We ran WC on a (010)-oriented film of PbTe (lead(II) telluride) (thickness t ≈ 8 Å) and found that its electron affinity is 4.18 eV. When an ultrathin sheet of romarchite (stannous oxide) (2L) is calculated with PBE+D3, the electron affinity is 3.51 eV. In experiments on SnO (P4/nmm), the electron affinity is 3.8 eV (printed film about 4 nm thick, UPS). When the (0 0 1) surface plane of YbTe (ytterbium monotelluride) (#225) (15.6 Å thick) is calculated with r2SCAN meta-GGA (remark: 4f levels left out), the electron affinity is 2.93 eV. We ran PBE0@PBE on an ultrathin sheet of 1T-SnSSe (4L) (remark: doubtful) and found that its electron affinity is 4.55 eV.